DFT results

compound	space group	system	functional	remark	equilibrium activation energy for diffusion by the interstitial mechanism, relative to its most stable site (Ni-rich limit) [eV]	equilibrium activation energy for diffusion by the interstitial mechanism, relative to its most stable site (Si-rich limit) [eV]
Ni$_{3}$Si	Pm$\bar{3}$m	dissolved Sn, chemical-potential range limited by precipitation of the pure elements or by vacancies forming spontaneously, without other compounds as competing phases	RPBE on r2SCAN geometries	not checked against measurements; a lower, disordered structure isn't counted; this route is in doubt	6.41	4.93